DFT results

Crystal  Symmetry  System  Method  Remark  Result
Dy<sub>6</sub>CrSi<sub>2</sub>S<sub>14</sub>  P1  -  HSE06 hybrid DFT  4f levels left out  calculated bandgap energy 1.72 eV
Sr<sub>2</sub>Au<sub>3</sub>ZnSb<sub>4</sub>  P-4m2  -  r2SCAN+rVV10  -  Bader volume averaged over Sr sites 20.6 Å3; Bader volume averaged over Au sites 27.2 Å3; Bader volume averaged over Zn sites 17.8 Å3; Bader volume averaged over Sb sites 28.3 Å3
CsSr<sub>2</sub>PaO<sub>5</sub>  Immm  -  r2SCAN shifted to the HSE06 gap  -  direct optical absorption onset E<sub>onset</sub> at 1 μm⁻¹ 5.51 eV; calculated onset energy in excess of the band gap E<sub>g</sub> 0.34 eV; direct optical absorption onset E<sub>onset</sub> at 10 μm⁻¹ 5.90 eV; absorption coefficient at 589 nm from direct transitions 0.00 per μm; limiting efficiency of a 0.5-micrometre-thick solar cell based on the direct absorption spectrum 0.0 %
Hg<sub>2</sub>GaCl  P2<sub>1</sub>/m  -  r2SCAN+rVV10  -  density of states at the Fermi level 0.11 per eV per atom
ordered Rb<sub>0.25</sub>K<sub>0.75</sub>TlCl<sub>2</sub>  R-3m  -  r2SCAN+rVV10  -  shortest K–Cl bond length 3.13 Å; shortest Tl–Cl bond length 3.16 Å; shortest Rb–Cl bond length 3.19 Å
CaCO<sub>3</sub>  Pnma  -  HSE06 hybrid DFT  -  calculated minimum direct energy gap 6.90 eV; calculated SOC-corrected band gap 6.90 eV
ordered Hf<sub>0.5</sub>Ti<sub>0.5</sub>Rh  P4/mmm  -  r2SCAN meta-GGA  -  unscreened Drude plasma energy 4.91 eV; smallest principal Drude plasma energy ħω_p 4.80 eV; lowest plasmon frequency 12.70 eV; solar absorptance at zero transmittance 42 %; luminous transmittance of a 10 nm thick film 23 %; spectral width of the hyperbolic regime 0.00 eV
BiSbP  P-1  121Sb Mössbauer parameters  r2SCAN+rVV10  -  isomeric shift of Sb referred to InSb -2.63 mm/s; quadrupolar coupling constant at the Sb nucleus -4.01 mm/s; principal component of the electric field gradient at the antimony site 9.14 ×10²¹ V/m²; EFG asymmetry parameter η at the Sb site 0.80
Ca<sub>2</sub>Ag<sub>4</sub>Zn<sub>3</sub>Ga  P-4m2  -  r2SCAN meta-GGA  -  imaginary part of the interband dielectric function at 0.5 eV 97; imaginary part of the interband dielectric function at 0.75 eV 55; imaginary part of the interband dielectric function at 1 eV 37; imaginary part of the interband dielectric function at 1.25 eV 29; imaginary part of the interband dielectric function at 1.5 eV 18; imaginary part of the interband dielectric function at 2 eV 7.9
C<sub>13</sub>H<sub>9</sub>BrN<sub>2</sub>O<sub>2</sub>  P2<sub>1</sub>  -  r2SCAN+rVV10  -  electron occupation of the 2p subshell per nitrogen atom 3.2; nitrogen 2p band centre (filled states only, valence band top at zero) -4.09 eV; electron occupation of the 4p subshell per bromine atom 5.0; bromine 4p band centre (filled states only, valence band top at zero) -2.59 eV
Heusler Pd<sub>2</sub>MnAl  Fm-3m  -  r2SCAN meta-GGA  -  Bader volume averaged over Pd sites 19.9 Å3; Bader volume averaged over Mn sites 10.8 Å3; Bader volume averaged over Al sites 7.5 Å3
ordered Li<sub>3</sub>Mg<sub>1.5</sub>Zn<sub>0.5</sub>  P2<sub>1</sub>/m  -  r2SCAN meta-GGA  -  absorption cross section per unit volume of a small sphere in water from 400 to 700 nm 22 μm²/μm³; absorption cross section per unit volume of a small sphere in water from 700 to 1350 nm 3.5 μm²/μm³
SrGd<sub>2</sub>O<sub>4</sub>  Fd-3m  -  r2SCAN meta-GGA  -  pressure coefficient of the band gap dE_g/dP 26.6 meV/GPa; calculated bandgap volume deformation potential α<sub>V</sub> -2.96 eV; calculated direct band gap deformation potential ∂E<sub>g</sub>,dir/∂ln V -3.04 eV; relative change in magnetic moment per unit volumetric strain, (dM/M)/(dV/V) 0.02; B 111 GPa
pyrochlore Y<sub>2</sub>Ge<sub>2</sub>O<sub>7</sub>  Fd-3m  -  r2SCAN meta-GGA  -  VB1–VB2 splitting 0.00 eV
Ti3Ni3Rh  P63/m  -  r2SCAN meta-GGA  -  density of states at the Fermi level 0.76 per eV per atom
Ti<sub>2</sub>Si<sub>3</sub>  Fmmm  -  r2SCAN meta-GGA  -  product of resistivity and electron mean free path along the least favourable axis 43.6 ×10⁻¹⁶ Ω m²